First-principles data

crystal  symmetry  case  method  remark  mean atomic volume [Å^3/atom]
Pb$_3$Zr$_2$O$_7$  I4/mmm, no. 139  -  MACE-MPA-0 (machine-learned potential)  -  15.7
defect chalcopyrite ZnGa2Se4  I-4  -  PBE+D3(BJ)  -  23.7
YScIn$_2$N$_4$  P-1, no. 2  -  SevenNet-l3i5 (machine-learned potential)  -  13.1
Cs2AgYI6  P4/mmm  -  r2SCAN  -  45.7
HfTi3Si4  Pm  -1.2% biaxial strain in the (001) plane  PBE  -  15.3
BaSrZr$_2$O$_6$  Amm2, no. 38  (001)-plane biaxial strain: +2%  rigid-ion Morse (force field)  doubtful  14.9
NiCu$_5$  R-3m, no. 166  -  MACE-MPA-0 (machine-learned potential)  -  14.3
Li2NbBiO6  R3  -  PBE  -  12.4